First-principles data

r²SCAN+rVV10 predicts that Nd4AsS3 (I4/mmm) (remark: 4f moments left out) has a net magnetic moment μ of 0.00 μB per atom.
HSE06 gives InAsO3 (R3m) a net magnetic moment μ of 0.00 μB per atom.
r2SCAN gives Zr3C2N (P-3m1) a net magnetic moment μ of 0.00 μB per atom.
r2SCAN predicts that RuAuBe2 (Fm-3m) has a net magnetic moment μ of 0.00 μB per atom.
r2SCAN gives Mg6FeO8 (Fm-3m) a net magnetic moment μ of 0.27 μB per atom.
r²SCAN+rVV10 gives Rb2AgErCl6 (Fm-3m) (remark: 4f moments left out) a net magnetic moment μ of 0.00 μB per atom.
r2SCAN gives Pd3Bi2As (Cmc21) a net magnetic moment μ of 0.00 μB per atom.
r²SCAN+rVV10 predicts that marcasite-type RuSb2 (Pnnm) has a net magnetic moment μ of 0.00 μB per atom.